HSE06 predicts that an isolated sheet of ScSbSe2Te (R3m, #160) (1 layer) (remark: doubtful) has an electron affinity of 3.92 eV.
HSE06@PBE predicts that an isolated sheet of Ge2TeSe has an electron affinity of 3.19 eV.
rVV10 predicts that an isolated sheet of molybdic anhydride-II (P2_1/m, #11) (1 layer) has an electron affinity of 6.79 eV. When MoO3 (Pnma) is measured, the electron affinity is 6.4 eV.
r2SCAN predicts that a (001)-oriented RbBSe3 surface (P2_1/c, #14) (5.9 Å film) has an electron affinity of 2.98 eV.